DFT results

Ba2In2O5 (C2/m) by r2SCAN+D3(BJ)-ATM (remark: doubtful) → orientationally averaged effective hole mass (harmonic average) 1.535 m_e
rhombohedral ZnCN2 (No. 166) by rVV10 (remark: doubtful) → orientationally averaged effective hole mass (harmonic average) 0.895 m_e
monoclinic Hf2TaMoS4Se4 (No. 12) by rVV10 (remark: not the ground state) → ΔHf -1.06 eV atom⁻¹
monoclinic KSeO2Cl (No. 11) by MGGAC (remark: doubtful) → me* 0.52 m_e